Calculated properties

| Crystal | Space group | Case | Theory | Remark | Result |
|---|---|---|---|---|---|
| alpha-quartz SiO2 | P3221 | As on Si's site next to a vacancy of O, net spin 1 μB at charge 0 and 0 μB at charge -1 | DD-r2SCAN | such values missed their lab check | relaxation energy (charge 0, from the geometry of charge -1) 1.72 eV; Huang Rhys factor (charge 0, from the geometry of charge -1) 74; effective phonon energy (charge 0, along the 0/-1 configuration coordinate) 19 meV; relaxation energy (charge -1, from the geometry of charge 0) 1.77 eV; Huang Rhys factor (charge -1, from the geometry of charge 0) 66; effective phonon energy (charge -1, along the 0/-1 configuration coordinate) 23 meV |
| gaseous TaF2Cl2 | - | name: dichlorodifluorotantalum | ωB97X-D3(BJ) | - | zero-point energy 0.178 eV; lowest harmonic wavenumber 76 cm-1; highest harmonic wavenumber 686 cm-1 |
| wurtzite AlN with Mg on 2.08% of the cation sites and O on 2.08% of the anion sites | - | stress-free, one quasi-random Al47MgN47O cell | GGA-PBEsol | the same calculation in r2SCAN+rVV10 missed its lab check | optical permittivity perpendicular to c 4.51; optical permittivity along c 4.74 |
| an adlayer of NH2 on W(110) | - | 1.14 nm² cell | rev-vdW-DF2 | - | work function (7.0 per nm²) 2.92 eV; mean Bader charge per adsorbate (7.0 per nm²) -0.56 e; work function (7.9 per nm²) 2.74 eV; mean Bader charge per adsorbate (7.9 per nm²) -0.56 e; work function (8.8 per nm²) 2.68 eV; mean Bader charge per adsorbate (8.8 per nm²) -0.56 e |
| gaseous Hf(NHMe)(OMe)3 | - | name: trimethoxo(methylamido)hafnium | ωB97X-D3(BJ) | - | Hirshfeld charge on the Hf atom 0.84 e; Hirshfeld charge on the methylamido ligand -0.18 e; Hirshfeld charge on each methoxo ligand -0.21 e |
| amorphous phase of In-Ga-Zn-O with 2:1:2 cation stoichiometry | - | O atom (bonded to 3 In and 1 Zn; to 3 In without the defect; 2.36 Å from the defect) at an O vacancy (charge +2; the missing O was bonded to 2 In, 1 Ga and 1 Zn; nearest metals Zn at 1.9 Å, Ga at 2.0 Å, In at 2.4 Å, In at 2.6 Å and Ga at 3.3 Å) | HSE06 on r2SCAN geometries | such values missed their lab check; a learned potential made the glass | quadrupole coupling C_Q of ¹⁷O 2.75 MHz |
| CsCl-type LiPd | No. 221 | r2SCAN structure | r2SCAN with spin–orbit coupling | - | product ρλ of resistivity and mean free path (constant mean free path) 10.3 ×10⁻¹⁶ Ω m² |
| Al at the symmetric tilt GB in hcp Ru with boundary plane (11-21) and tilt axis [1-100] | - | substituting for Ru, 2.39 solute atoms per nm² | r²SCAN | - | shortest Al-Ru distance 2.51 Å; Bader charge of the Al solute 2.05 e; expansion normal to the boundary, relative to the clean one -0.01 Å |
| bulk solid phase of NiCl2 | R-3m | etch reaction NiCl2(s) + 2 CF3COOH(g) → Ni(CF3COO)2(g) + 2 HCl(g) | HSE06-D3(BJ)//r2SCAN+rVV10 | only r2SCAN+rVV10 has a lab check's verdict; another spin state is close in energy | overall reaction energy per atom removed 3.01 eV |
| amorphous Ga-Zn oxide (Ga:Zn = 5:1) | - | O atom (bonded to 3 Ga and 1 Zn; 2.14 Å from the defect) at an O vacancy holding one H (charge -1; as H on metal; the missing O was bonded to 3 Ga; nearest metals Ga at 1.5 Å, Ga at 1.7 Å, Ga at 1.9 Å, Ga at 3.3 Å and Ga at 3.5 Å) | LAK on r2SCAN geometries | such values missed their lab check; a learned potential made the glass; metals trap two of the electrons, and in HSE06 such forms are almost never as stable as charge +1 | quadrupole coupling C_Q of ¹⁷O -2.16 MHz |
| 4H-silicon carbide | - | complex formed by O replacing C and O replacing C, in its lowest form at each charge | DD-r2SCAN | not checked against measurements | relaxation volume (charge -1, Fermi level at the valence band top) 2.9 Å³; relaxation volume (charge -1, Fermi level at the conduction band bottom) 2.5 Å³; slope of the formation energy with tensile biaxial strain in the (001) plane (charge -1, Fermi level at the valence band top) -9 meV/%; slope of the formation energy with tensile strain under uniaxial stress along [100] (charge -1, Fermi level at the valence band top, minimum over orientations) -14 meV/%; slope of the formation energy with tensile strain under uniaxial stress along [100] (charge -1, Fermi level at the valence band top, maximum over orientations) 3 meV/% |
| Mo(110) with half a monolayer of O adsorbed at three-fold hollows in a (2×1) pattern | - | C atom (in C2H5; bonded to 2 H and C, and to 2 Mo of the surface) of reacted GaEt3 (split into C4H10Ga (on O) and C2H5 (on Mo)), coverage 0.89 per nm² | r2SCAN ΔSCF on r2SCAN+rVV10 geometries | its lab check passed, but had no case like this; other products may be lower | core-level C 1s binding energy (from the Fermi level, calibrated to one measured line) 283.57 eV |
| gallium phosphide | No. 216 | Se_P at the (111) intrinsic stacking fault, charge +1, relative to its site in the bulk on the polar fault's lower-energy side | PBEsol on rescaled r2SCAN geometries (VASP) | not checked against measurements; uncertain by about 0.005 eV from the potential step across the fault | site energy (0.4 Å from the fault's middle towards the anion face, in hexagonal stacking) -0.021 eV; site energy (2.8 Å from the fault's middle towards the cation face, in hexagonal stacking) -0.017 eV |
| oxygen vacancy in amorphous indium–gallium–zinc oxide (In:Ga:Zn atomic ratio 1:3:6) | - | 154-atom sample no. 6 | HSE06 + transition-state theory with r2SCAN prefactors | a learned potential made the glass; not checked against measurements; corrected for the glass's own relaxation | log10 of the defect's diffusivity in cm²/s (at 100 °C, Fermi level at the conduction band minimum, with trapping at charge 0) -21.7; log10 of the defect's diffusivity in cm²/s (at 200 °C, Fermi level at the conduction band minimum, with trapping at charge 0) -17.8; log10 of the defect's diffusivity in cm²/s (at 300 °C, Fermi level at the conduction band minimum, with trapping at charge 0) -15.3; log10 of the defect's diffusivity in cm²/s (at 400 °C, Fermi level at the conduction band minimum, with trapping at charge 0) -13.5 |
| β-phase ZrF4(100) | - | reaction Zr* + 4 F* + Si(CH3)3(OCH3)(g) → Zr vacancy + ZrF3(OCH3)(g) + SiF(CH3)3(g) at a top Zr atom (originally bonded to 6 F), 1.54 nm² cell | rev-vdW-DF2//r2SCAN+rVV10 | r2SCAN+rVV10 missed its lab check on which materials etch | overall reaction energy per atom removed 2.40 eV |
| wurtzite AlN | P63mc | interstitial C | r²SCAN | - | Bader charge of the C atom (defect charge +4) 1.19 e; Bader charge of the C atom (defect charge +2) 0.58 e; Bader charge of the C atom (defect charge +1) -0.16 e; Bader charge of the C atom (defect charge 0) -0.83 e; Bader charge of the C atom (defect charge -1) -1.48 e; Bader charge of the C atom (defect charge -2) -2.08 e |
| amorphous phase of In-Ga-Zn-O with 5:1:6 cation stoichiometry | - | In atom (bonded to 6 O at 2.07 to 2.35 Å), defect-free, quenched sample 2 | r²SCAN | such values missed their lab check, which had only other elements; a learned potential made the glass | quadrupole coupling C_Q of ¹¹⁵In -218 MHz; field-gradient asymmetry η 0.86 |
| the first transition state in the aqueous cleavage of the Si-Si bond of Si(OSiH3)2(SiH3)-SiH3 (a cluster model of silicon under its native oxide) by HF2⁻ | - | 3 further explicit waters, etchant at 1 mol/L, associative path; at this point: Si-F forms | ωB97M-V/SMD//B3LYP-D4 | - | Si-Si Wiberg bond order (bond to the leaving group) 0.92; intrinsic atomic orbital charge on the central Si 1.08 e; intrinsic atomic orbital charge on the leaving Si 0.33 e; Si-F Wiberg bond order (forming bond) 0.18 |
| Si3≡Si• dangling bond near the SiO2/Si(001) interface, model 3 | - | 0.8 Å into the Si from interface 2, total charge -1, reaction: Si-H + H in a bond of the channel → bare Si + H2 | HSE06 + transition-state theory with a kT/h prefactor | one path at one site in one model; the bonds that change differ from those named; the products have a lower arrangement; this method missed its lab check | log10 of the zero-point-corrected reverse rate per second (at 125 °C) 7.9; log10 of the zero-point-corrected reverse rate per second (at 400 °C) 10.2 |
| reaction of SiH2Cl2 with Si2H6 to form SiH3SiH2Cl and SiH3Cl in the gas phase | - | - | PBE0-D3(BJ)//ωB97X-D3(BJ) | not checked against measurements | activation enthalpy at 298 K (from separated reactants, singlet path) 205.4 kJ/mol |
| wurtzite-type AlN with scandium on 16.7% of the cation sites, segregated to every second (0001) plane | - | stress-free, Al40Sc8N48 cell | HSE | the same calculation in r2SCAN+rVV10 missed its lab check | optical permittivity perpendicular to c 4.47; optical permittivity along c 4.61 |
| (0001) surface of β-Si3N4 with NH2 and NH coverages of 6.0 and 6.0 nm⁻² | - | Hf atom (in H6HfN3; bonded to 3 N, and to 3 N of the surface) of the adsorbed product of the step N-HfCl(NH2)2* + NH3 → N-Hf(NH2)3* + HCl (earlier: HfCl4 binds at N-H and loses Cl as HCl, then NH3 replaces the grafted group's Cl with NH2, releasing HCl (twice)), coverage 0.67 per nm² | HSE06 ΔSCF on r2SCAN+rVV10 geometries | its lab check passed, but had no case like this; its calibration, in a metal, may not carry over; the product may have lower forms; less sure for a transition metal in a compound | core-level Hf 4f7/2 binding energy (from the vacuum level of the adsorbate-free surface, calibrated to one measured line) 19.13 eV |
| Pb (single atom) / free-standing pristine 1L InSe | - | - | HSE06+rVV10 on r2SCAN+rVV10 geometries | the same calculation in r2SCAN+rVV10 missed its lab check | binding energy (at its deepest site, against the free atom, positive if bound) 1.25 eV; energy relative to the free atom (at the transition state for passing through) 0.25 eV |
| glassy Ta2O5 | - | reaction Ta-O + H2 → Ta-H + H-O of one molecule with one Ta-O bond, at one 1.98 Å bond picked for a low transition state and for a low product, with the attacked Ta bonded to 5 O, and the leaving O to 2 Ta at an angle of 105° to the bond | transition-state theory on r2SCAN+rVV10 | not checked against measurements; a learned potential made the glass; other bonds change too; may be several orders of magnitude too high; the search is unsure in glasses with a metal; reducing the cations instead may be far more favourable; the attacked bond doesn't fully break; no tunnelling or back reaction | log10 of the rate constant in s⁻¹ (once the molecule is beside the bond, 25 °C) 1.1; log10 of the rate per bond in s⁻¹ (in equilibrium with the gas at 1 bar, 25 °C) -5.0 |
| hydrolysis of a silicon nitride cage cluster (Si4(NH)6, SiF-NH at the reacting corner, H at the others) at that corner's Si–N bond in water with assistance from H3PO4 | - | 3 further explicit waters, etchant at 1 mol/L, associative path | ωB97M-V/SMD//B3LYP-D4 | this method missed its lab check | electronic energy of the third intermediate relative to the separated reactants (adduct) -120.7 kJ/mol; electronic energy of the fourth transition state relative to the separated reactants (Si-N breaks) -104.4 kJ/mol; electronic energy of the product complex relative to the separated reactants -186.4 kJ/mol |
| W native oxide, modeled as a-WO3 with 4.1 OH/nm² | - | inhibitor layer of ethanol (bound by EtOH + OH* → C2H5O* + H2O), 1.46 nm² cell, 0.7 molecules per nm² | r2SCAN+rVV10 | one patch of a glass that a learned potential made; this layer may not form | fraction of the surface covered by the molecules' van der Waals spheres 0.13; diameter of the widest opening 9.9 Å; mean height of the molecules' top atoms above the surface 1.3 Å |
| e + Co(CO)2 → CO + Co(CO)+ + 2e (dissociative ionization, gas phase) | - | - | CCSD(T)//ωB97X-D3(BJ) | not checked against measurements; a large triples correction | thermochemical threshold energy at 0 K 8.88 eV |
| amorphous phase of In-Ga-Zn-O with 1:1:4 cation stoichiometry | - | O atom (neighbours Ga at 1.87 Å (which has 4 O), Zn at 1.89 Å (4 O), Zn at 1.96 Å (3 O); 2.84 Å from the defect) at an O vacancy (charge +1; the missing O was bonded to 1 In and 2 Zn; nearest metals Zn at 1.8 Å, In at 1.9 Å, Zn at 1.9 Å, Zn at 2.9 Å and In at 3.0 Å) | HSE06 on r2SCAN geometries | a learned potential made the glass; this form is never the stable one in HSE06 | net s spin on the atom (in its PAW sphere) 0.004 electrons; net p spin on the atom (in its PAW sphere) 0.060 electrons |
| a-InZnO (In:Zn = 1:2) | - | Zn atom (bonded to 4 O; 3.39 Å from the defect) at interstitial H (charge -1; as H on metal; nearest metals Zn at 1.5 Å, In at 2.2 Å, Zn at 2.5 Å, In at 2.6 Å and Zn at 2.8 Å) | HSE06 on r2SCAN geometries | such values missed their lab check; a learned potential made the glass; usually not the lowest form at this charge; includes a lasting rearrangement of the glass | quadrupole coupling C_Q of ⁶⁷Zn -17.1 MHz |
| reaction ScI3* + AlH2* → AlH2I* + ScI2* on the Al/Sc-terminated Al3Sc(111) surface | - | - | RPBE//rev-vdW-DF2 | this method puts whole depositions too far uphill | reaction energy (each species adsorbed separately) 0.99 eV |
| gallium nitride | No. 186 | ordered substitutional alloy with Sc occupying 1/2 of the Ga sites, wurtzite structure, neutral GaScN2 cell of symmetry P3m1, Sc fills whole (0001) planes, in shear on (10-10) along [-12-10], other stresses relaxed | r²SCAN | - | volume change (at 1.4% shear strain) 0.0 %; volume change (at 3.5% shear strain) 0.0 %; volume change (at 7% shear strain) -0.2 %; volume change (at 10.5% shear strain) -0.4 %; volume change (at 14% shear strain) -0.8 %; volume change (at 17.5% shear strain) -1.5 % |
| isolated slab with 6 metal-atom layers built from bulk P42/nmc ZrO2 in the (110) orientation | - | indexed on a 3.6 × 3.6 × 5.2 Å cell, with 2 H2O taken up on each face per 26 Å² cell | r2SCAN+rVV10 | not checked against measurements | spacing between cation layers 1 and 2 (counted from the surface, mean of both faces) 2.541 Å; spacing between cation layers 2 and 3 (counted from the surface, mean of both faces) 2.537 Å; spacing between cation layers 3 and 4 (counted from the surface, mean of both faces) 2.545 Å |